Within r2SCAN+rVV10, the band of the Si-H stretch of SiH2 bonded to two Si (2 modes per cell) at the reacting site before the step Si2H5* → SiH* + SiH4(g) (at two bonded surface atoms (Si-Si2H5 and Si-H)) on otherwise H-covered Si(110) (1.3 nm² cell) is found to have a harmonic vibrational frequency (intensity-weighted average) of 2192 cm^-1, a Morse estimate of the anharmonic vibrational wave number of 2115 cm^-1 and a harmonic frequency with H replaced by D of 1575 cm^-1.
Within rev-vdW-DF2, the band of the C-H stretch of CH bonded to two C (5 modes per cell) at the reacting site after the step O-H* + SiPh(OMe)3 → O-SiPh(OMe)2* + MeOH on OH-terminated α-cristobalite SiO2(101) with 4.9 single Si-OH groups per nm² (1.6 nm² supercell) (remark: such values missed their lab check in r2SCAN+rVV10; the product may have lower forms) is found to have a harmonic vibrational frequency (intensity-weighted average) of 3084 cm^-1.